Computed values

orthorhombic CsRbCdSnTe4 (I222); LDA (remark: doubtful: it includes the strain energy of another functional's geometry); alloy formation enthalpy from the I-42m parent compounds Rb2CdSnTe4 and Cs2CdSnTe4 3.957 meV per atom
CsRb3Cd2Sn2Te8 (P222); LC-ωPBE (remark: doubtful: it includes the strain energy of another functional's geometry); alloy formation enthalpy from the I-42m parent compounds Rb2CdSnTe4 and Cs2CdSnTe4 1.946 meV per atom